DFT results

Formula & Case & Method & Remark & Result \\
\hline
bond-breaking step that turns adsorbed CH₃CH(CH₂)NC(CH₃)NCH(CH₃)CH₃ into adsorbed CH₃CH(CH)NC(CH₃)NCH(CH₃)CH₃ plus hydrogen adatom on Al/Co-terminated CoAl(110) & - & rev-vdW-DF2 & this method missed its lab check; the program warned about an electronic state & activation barrier from the adsorbed reactant 0.38 eV \\
HCOOH(ads) → HCOO(ads) + H(ads) on Mo(110) at a Cl precoverage of 5.3 nm⁻² & 1.12 nm² cell & optB88-vdW//rev-vdW-DF2 & the same calculation in rev-vdW-DF2 missed its lab check on clean surfaces' barriers; the layer rearranges into a higher form than its reference, and a lower one may exist; the barrier may be too high, as the path starts above the reactants' lowest state & activation barrier from the adsorbed reactant 0.56 eV; reverse activation barrier from the separately adsorbed products 1.85 eV \\
the reaction HCN* → CH* + N* on Al/Ni-terminated NiAl(110) & - & r2SCAN+rVV10//rev-vdW-DF2 & the same calculation in rev-vdW-DF2 missed its lab check & activation barrier from the adsorbed reactant 1.45 eV; energy of the transition state relative to the gas-phase reactant -0.08 eV \\
the reaction W(CH3)Br* → WBr* + CH3* on W(110) & - & optB88-vdW//rev-vdW-DF2 & the same calculation in rev-vdW-DF2 missed its lab check & activation barrier from the adsorbed reactant 0.89 eV \\
the reaction RuH2(PF3)2* → RuH(PF3)2* + H* on Ru(0001) & - & RPBE//rev-vdW-DF2 & a ligand is bound by another atom than usual & activation barrier from the adsorbed reactant 0.13 eV \\
surface reaction BO(ads) → B(ads) + O(ads) on Al-terminated RuAl(100) & - & rev-vdW-DF2 & this method missed its lab check & activation barrier from the adsorbed reactant 1.89 eV \\
the reaction CCCC* → CCC* + C* on Si-terminated TaSi2(10-12) & - & RPBE//rev-vdW-DF2 & the surface itself rearranges & activation barrier from the adsorbed reactant 1.70 eV \\
the reaction C2H4* → 2 CH2* on Si-terminated NiSi2(111) & - & rev-vdW-DF2 & this method missed its lab check; the barrier may be too low, as DFT didn't follow the whole path & activation barrier from the adsorbed reactant 1.66 eV; energy of the transition state relative to the gas-phase reactant 0.53 eV \\